DFT results

compound	case	functional	remark	gallium-69 contact hyperfine constant [MHz]	Ga-69 dipolar hyperfine constant A_dip (A∥ = A_iso + 2A_dip) [MHz]
wurtzite gallium nitride	vacancy–iron complex (V_Ga–Fe_Ga), charge -2, spin 3, about C1 symmetry, nucleus: Ga with 4 N at 1.93 to 1.95 Å, 3.21 Å from the atom with the most spin	PBEsol on HSE06 geometries	not a gapped ground state in this method; the isotropic part lacks core polarization	9.59	0.75